Computed values

Within PBEsol, cubic ordered Cd₀.₅Zn₀.₅ (Pm-3m) is found to have a density of states within about 0.2 eV of the Fermi level of 0.378 states/eV per atom.
Within r2SCAN, MnHg3S2Te2 (R-3m) is found to have a density of states within about 0.2 eV of the Fermi level of 0.405 states/eV per atom, a spin polarisation near the Fermi level of 26.88 % and a largest spin moment on one atom of 4.438 μB.
Ag7Bi3 (C2/m) was studied in HSE06, where its density of states within about 0.2 eV of the Fermi level equals 0.304 states/eV per atom.
η-AuSn₄ (Ccce) (+3% shear strain between [010] and [001]) was studied in PBEsol, where its density of states within about 0.2 eV of the Fermi level equals 0.445 states/eV per atom and its shear stress equals 0.156 GPa.
orthorhombic In₃Sc₄Te (Cmmm) was studied in PBEsol, where its density of states within about 0.2 eV of the Fermi level equals 0.703 states/eV per atom.
RuNiSi (P4/nmm) was studied in r2SCAN, where its density of states within about 0.2 eV of the Fermi level equals 0.520 states/eV per atom, its spin polarisation near the Fermi level equals -44.03 % and its largest spin moment on one atom equals 1.186 μB.
BaYPb (I4/mmm) was studied in WC, where its density of states within about 0.2 eV of the Fermi level equals 0.463 states/eV per atom.
hexagonal AlCoTa (P-62m) was studied in WC, where its density of states within about 0.2 eV of the Fermi level equals 0.509 states/eV per atom.